SiH3N(CH3)2* → SiH2N(CH3)2* + H* over Si-terminated CoSi2(111) in the presence of 0.7 iPr-DAD per nm², 1.49 nm² cell, iPr-dad: 1,4-diisopropyl-1,4-diazabutadiene
functional: rev-vdW-DF2
remark: this method missed its lab check on clean surfaces' barriers; the clean surface was searched harder than the layer; the saddle is mainly another motion than the bond's breaking; the clean surface's cell may differ in width; the clean surface's value is doubtful
energy of the transition state less that on the clean surface, both relative to the gas: 0.17 eV

Rh at the Σ3 (111)[1-10] symmetric tilt grain boundary in bcc Mo, most stable interstitial site, one solute atom per 0.69 nm²
functional: r²SCAN
remark: this method missed its lab check
segregation energy from a substitutional site in bulk Mo (negative if bound): -0.44 eV

a-InGaO (In:Ga = 2:1), O atom (bonded to 3 In and 1 Ga at 1.88 to 2.34 Å), undefected host, quenched structure no. 4
functional: LAK on r2SCAN geometries
remark: such values missed their lab check; a learned potential made the glass
quadrupole coupling C_Q of ¹⁷O: -2.38 MHz

elemental rhodium (Rh) (Fm-3m), zinc atoms randomly occupying rhodium lattice sites, 12.0 defects per 100 lattice sites, static lattice, directionally averaged
functional: LDA + Kubo-Greenwood on PBEsol geometries
residual resistivity: 36.9 μΩ cm
residual resistivity per defect concentration: 3.1 μΩ cm per % of sites

Ga vacancy near the interface between Al2O3 and Ga-terminated GaAs(001), depth 0.1 Å into GaAs from interface 1 (top cation-terminated GaAs(001)/Al2O3 interface), bonded to 2 As and 3 O
functional: HSE06
remark: one site in one model; a metastable level; includes a wider rearrangement of the stack; the defect moves or rebonds away from this site; not converged with the cell's size; this method missed its lab check
transition level above valence band of GaAs (+1/0): 0.47 eV
transition level below conduction band of GaAs (+1/0): 0.78 eV
transition level above valence band of amorphous Al2O3 (+1/0): 3.24 eV
transition level below conduction band of amorphous Al2O3 (+1/0): 2.20 eV

ordered Mg0.125Zn0.875Se (F-43m), Pb replacing Zn, atomically ordered alloy, substitution at the 4b Wyckoff site, 4 neighbouring Se atoms, average site–Se distance 2.47 Å
functional: r2SCAN with HSE06 band edges
zero phonon line (electron capture at charge +1): 1.51 eV
relaxation energy (electron capture at charge +1): 0.26 eV
mean phonon energy (electron capture at charge +1): 22 meV
lower bound on the Huang Rhys factor (electron capture at charge +1): 11.9
classical barrier to nonradiative capture (electron capture at charge +1): 1.48 eV
emission width at 300 K (electron capture at charge +1): 0.28 eV

subsurface Cl interstitial in Ti(0001), 1.9 Cl atoms/nm², lowest-energy site 2.15–4.3 Å below the surface
functional: rev-vdW-DF2
remark: magnetic, but relaxed without spin
vibrational frequency of Cl in the fixed host (lowest of three modes): 311 cm⁻¹
vibrational frequency of Cl in the fixed host (middle of three modes): 313 cm⁻¹
vibrational frequency of Cl in the fixed host (highest of three modes): 353 cm⁻¹

reaction NiCp2* + H* → Ni(Cp)* + CpH* on Ni/Si-terminated NiSi(111) precovered with 2.6 H per nm², periodic surface cell of 1.54 square nanometres
functional: harmonic transition-state theory on rev-vdW-DF2
remark: this method missed its lab check on clean surfaces' barriers; the layer rearranges into a higher form than its reference, and a lower one may exist; the path may rise further; the barrier may be too low, as DFT didn't follow the whole path; only an estimate, as no saddle converged; may be too fast, as any rise to the separated fragments isn't counted
log10 of the forward rate constant in s⁻¹ (200 °C, per site at unit coverages): 3.5
log10 of the forward rate constant in s⁻¹ (300 °C, per site at unit coverages): 5.1
log10 of the forward rate constant in s⁻¹ (400 °C, per site at unit coverages): 6.3

low-cristobalite SiO2 (101) facet terminated by single silanols at 4.9/nm², O atom (in C3H9O4Si; bonded to H and O; donating an H bond to O) of the adsorbed product of the step O-SiHMe(OEt)* + O3 → O-SiMe(OEt)(OOOH)* (earlier: SiHMe(OEt)2 binds at O-H and loses OEt as EtOH), surface concentration Γ = 0.61 nm⁻²
functional: PBEsol ΔSCF on r2SCAN+rVV10 geometries
remark: its lab check passed, but had no case like this; the product may have lower forms; less sure, as electrons probably drifted into a level that the hole pulls down
core-level O 1s binding energy (from the vacuum level of the adsorbate-free surface, calibrated to one measured line): 539.62 eV
core-level O 1s binding-energy shift (relative to the substrate's own line): 1.68 eV

adsorbed SiH3SiH2SiH2 on Si-terminated NbSi2(10-12) carrying 5.2 pre-adsorbed I per nm², periodic surface cell of 1.53 square nanometres
functional: r2SCAN+rVV10//rev-vdW-DF2
remark: the same calculation in rev-vdW-DF2 missed its lab check on clean surfaces; the layer rearranges into a higher form than its reference, and a lower one may exist; an adsorbed state may be short-lived
change in adsorption energy from the clean surface (positive if weaker): 1.02 eV

a-InZnO (In:Zn = 1:5), O atom (bonded to 4 Zn; 3.90 Å from the defect) at interstitial H (charge +1; as a hydroxyl; nearest metals Zn at 2.3 Å, Zn at 2.4 Å, Zn at 2.5 Å, Zn at 2.5 Å and Zn at 2.8 Å)
functional: r²SCAN
remark: not checked against measurements; a learned potential made the glass; without the cell's charged background, about 0.2 eV higher per unit of positive charge; with the core hole its sign may differ
initial-state O 1s binding-energy shift (relative to its element's mean in the defect-free film): 0.02 eV
initial-state O 1s binding-energy shift (relative to the same atom without the defect): 0.08 eV

single Mo adatom on the Al(111) surface alloy with 25 at.% In in the outermost layer
functional: r2SCAN+rVV10
remark: the adatom is metastable, as it's lower once it enters or rearranges the surface; functionals disagree on its spin; the added element's arrangement is assumed
distance to the nearest Al atom (at its lowest site): 2.52 Å
height above the clean surface's outermost atom (at its lowest site): 0.58 Å
magnitude of its Hirshfeld spin moment (at its lowest site): 1.86 μB

amorphous Ga2O3, O atom (neighbours Ga at 1.83 Å (which has 4 O), Ga at 1.87 Å (4 O), Ga at 1.91 Å (5 O); 3.2 Å from the defect) at an O vacancy (charge +2; the missing O was bonded to 3 Ga; nearest metals Ga at 1.8 Å, Ga at 2.1 Å, Ga at 2.4 Å, Ga at 2.8 Å and Ga at 3.3 Å), 1 eV broadening, energy scale calibrated to ZnO's measured peak
functional: r2SCAN with half a core hole
remark: not checked against measurements; a learned potential made the glass; the structure isn't a minimum in HSE06; includes a lasting rearrangement of the glass
peak cross-section of the O K-edge absorption (1st of 2 peaks): 1.07 Mb
peak cross-section of the O K-edge absorption (2nd of 2 peaks): 1.24 Mb

formation of HCO* and OH* from HCOOH* on iridium (211) precovered with CO at an areal density of 9.1 × 10¹⁴ cm⁻², periodic surface cell of 1.09 square nanometres
functional: RPBE//rev-vdW-DF2
remark: not checked against measurements
reaction energy (each species adsorbed separately): 0.89 eV

(100) face of MgO with no adsorbed species, one impact of a neutral 25 eV Ar atom, incidence angle 0°, b = 1.09 Å from the top O and b = 1.11 Å from the top Mg, T_slab = 0 K, depth below the uppermost host atom, negative above
functional: r2SCAN molecular dynamics
remark: the total energy wasn't well conserved; one trajectory, not a mean
kinetic energy of the projectile (at 1.2 fs): 25.04 eV
kinetic energy of the projectile (at 7.1 fs): 25.05 eV
kinetic energy of the projectile (at 13 fs): 24.86 eV
kinetic energy of the projectile (at 19 fs): 23.28 eV
kinetic energy of the projectile (at 25.5 fs): 15.36 eV
kinetic energy of the projectile (at 28.7 fs): 9.36 eV

bixbyite diindium trioxide (Ia-3), C replacing O adjacent to H in an interstitial position, spin-1/2 center with charge 0 and roughly C1 symmetry
functional: r2SCAN on HSE06 geometries
remark: this charge is never the stable one
net spin on all the C atoms: 0.64 electrons
net spin on all the H atoms: 0.06 electrons
net spin on all the In atoms: 0.05 electrons
net spin on all the O atoms: 0.25 electrons

AlN(10-10) (clean surface), C atom (bonded to 3 H and C; one of 4 alike) of intact adsorbed Hf(NEtMe)4, surface concentration Γ = 0.59 nm⁻²
functional: PBEsol ΔSCF on r2SCAN+rVV10 geometries
remark: its lab check passed, but had no case like this; partly dissociated, with a bond stretched by over 18%; at best metastable, as a reacted form is lower
core-level C 1s binding energy (from the vacuum level of the adsorbate-free surface, calibrated to one measured line): 289.86 eV

reconstructed clean m-ZrO2(001) surface, recoil ejection of O from the surface, outermost surface O, 2-fold coordinated to Zr, kicked straight out along the normal, lateral cell area 1.07 nm², 0 K
functional: r2SCAN molecular dynamics
remark: not checked against measurements
outward kinetic energy left to the O once it has escaped (estimated after a recoil of 10.22 eV): 0.30 eV
outward kinetic energy left to the O once it has escaped (estimated after a recoil of 13.41 eV): 3.68 eV

gallium mononitride (GaN), B replacing Ga adjacent to Ca replacing Ga, charge -1, atom: Ca with 5 N at 2.22 to 2.89 Å, part of the defect
functional: r2SCAN ΔSCF
remark: such values missed their lab check, which had only other elements
core-level Ca 2p binding-energy shift (relative to Ca on Ga's site at charge -1): 0.40 eV
initial-state part of the Ca 2p shift (relative to Ca on Ga's site at charge -1): 0.40 eV
final-state (screening) part of the Ca 2p shift (relative to Ca on Ga's site at charge -1): 0.00 eV

a shorted capacitor of wurtzite Al0.67Sc0.33N (0001) between Ru(0001) electrodes, 10 cation planes thick, ordered alloy with zigzag chains of the rarer cation, hcp Ru strained to fit the film, abrupt single-domain model, at the interface that the polarization points away from
functional: r2SCAN+rVV10
remark: not checked against measurements
distance from the film's outermost cations to the electrode's first plane: 2.56 Å
buckling of the electrode's first plane: 0.21 Å
Bader charge of the nearer half of the electrode: 2.04 e/nm²
mean Bader charge of the film's outermost N: -1.92 e
greatest height of the film's N beyond its outermost cations: 0.81 Å

monoclinic hafnium(IV) oxide (P21/c), Os replacing Hf, spin-3/2 center with charge +1 and roughly C1 symmetry
functional: r2SCAN on HSE06 geometries
net spin on all the Hf atoms: 0.06 electrons
net spin on all the O atoms: 0.90 electrons
net spin on all the Os atoms: 2.04 electrons

amorphous In-Ga-Zn oxide (In:Ga:Zn = 2:1:3), O atom (bonded to 2 In and 2 Zn; to 3 In and 1 Zn without the defect; 3.90 Å from the defect) at interstitial H (charge +1; as a hydroxyl; nearest metals Zn at 2.2 Å, Zn at 2.4 Å, Zn at 2.4 Å, Zn at 2.5 Å and Zn at 3.2 Å)
functional: r²SCAN
remark: such values missed their lab check; a learned potential made the glass; includes a lasting rearrangement of the glass
quadrupole coupling C_Q of ¹⁷O: 1.42 MHz
field-gradient asymmetry η: 0.36

V on Ni's site in amorphous Ni50Ta50, mean over sites
functional: r²SCAN
remark: not checked against measurements; a learned potential made the glass; only 2 sites gave a value
substitution energy (against bulk V and bulk Ni): 0.64 eV

ScAl (Pm-3m), Hf diffusion by exchange with a vacancy, replacing scandium, with a scandium-site vacancy as its partner
functional: RPBE on r2SCAN geometries
remark: the same calculation in r2SCAN missed its lab check; the whole cell distorts, so it may depend on the cell's size
activation energy of diffusion at a fixed vacancy concentration: 1.43 eV

bare W(110) substrate, ordered monolayer of the thiol C6H6S (R-SH → RS* + ½ H2, R = phenyl), packing density 4.04 molecules/nm², 2 per supercell
functional: rev-vdW-DF2
remark: this kind of calculation missed its lab check; such tilts were far too large; a ring has leant over, and binds through its carbons
mean tilt of the tails from the surface normal: 38.5 degrees

decomposition of adsorbed AlH(CH3)2 to adsorbed AlH(CH3) and CH3 over Al/Sc-terminated Al3Sc(111) with 10.3 preadsorbed scandium atoms per square nanometer, periodic surface cell of 1.16 square nanometres
functional: harmonic transition-state theory on RPBE//rev-vdW-DF2
remark: the program warned about an electronic state; it may split as it lands; further bonds break past the saddle
log10 of the forward rate constant in s⁻¹ (200 °C): 10.0
log10 of the forward rate constant in s⁻¹ (300 °C): 10.6
log10 of the forward rate constant in s⁻¹ (400 °C): 11.0

a-InGaO (In:Ga = 1:1), Ga atom (bonded to 4 O; 3.77 Å from the defect) at an O vacancy holding two H (charge +2; as one H on metal and a hydroxyl; the missing O was bonded to 2 In and 1 Ga; nearest metals Ga at 1.8 Å, In at 2.3 Å, In at 2.9 Å, In at 3.7 Å and Ga at 3.7 Å)
functional: r²SCAN
remark: not checked against measurements; a learned potential made the glass; without the cell's charged background, about 0.2 eV higher per unit of positive charge; with the core hole its sign may differ
initial-state Ga 1s binding-energy shift (relative to its element's mean in the defect-free film): 0.09 eV
initial-state Ga 1s binding-energy shift (relative to the same atom without the defect): -0.09 eV

Cu2O(111) (clean surface), B atom (in B2H6; bonded to 3 H, and to O of the surface) of reacted B2H6 (rearranged), surface concentration Γ = 0.81 nm⁻²
functional: r2SCAN ΔSCF on r2SCAN+rVV10 geometries
remark: not checked against measurements; another termination may be more stable; the surface is metastable, as it has a lower form; includes a rearrangement of the slab; other products may be lower; less sure, as electrons probably drifted into a level that the hole pulls down
core-level B 1s binding-energy shift (relative to B bonded to 4 H and B in gaseous B2H6): -1.73 eV
final-state (screening) part of the B 1s shift (relative to B bonded to 4 H and B in gaseous B2H6): -2.20 eV

anion-site Se-doped P21/c monoclinic ZrO2 at 3.12% of anion sites, fully relaxed Zr32O62Se2 supercell
functional: r²SCAN
remark: not checked against measurements
mean optical permittivity: 5.19

Ru(EtCp)2 adsorbed on amorphous Al2O3 with 7.2 F per nm², 0.45 intact molecules per nm²
functional: r2SCAN+rVV10
remark: one small patch, and a learned potential made the glass; the surface is metastable, as it has a lower form
shortest bond from adsorbate C to surface Al: 2.30 Å
largest change in C-C bond length on adsorption: 0.036 Å
largest change in Ru-C bond length on adsorption: -0.032 Å

amorphous In-Ga-Zn-O (In:Ga:Zn = 3:2:1), In atom (bonded to 6 O at 2.14 to 2.28 Å), undefected host, quenched structure no. 7
functional: LAK on r2SCAN geometries
remark: such values missed their lab check, which had only other elements; a learned potential made the glass
quadrupole coupling C_Q of ¹¹⁵In: -131 MHz

reaction MoCl* → Mo* + Cl* on Si-terminated Mo3Si(110) precovered with 5.9 O per nm², periodic surface cell of 1.35 square nanometres
functional: rev-vdW-DF2
remark: this method puts whole depositions too far uphill; the layer rearranges into a higher form than its reference, and a lower one may exist
reaction energy (each species adsorbed separately): 0.72 eV